{"formula": "ordered Ta₀.₅Nb₀.₅Cr₂", "sg": "F4̄3m", "case": "+2% biaxial strain in (001), no Poisson relaxation", "xc": "GGA-PBEsol", "mean nearest-neighbour distance [Å]": 2.584, "shortest Nb nearest-neighbour distance [Å]": 2.854, "maximum distance from Nb to its first-shell neighbors [Å]": 3.010}
{"formula": "KB3C5", "sg": "Amm2", "xc": "SevenNet-l3i5 (machine-learned potential)", "Hill shear modulus [GPa]": 33.69, "Young's modulus (Voigt–Reuss–Hill average) [GPa]": 89.42}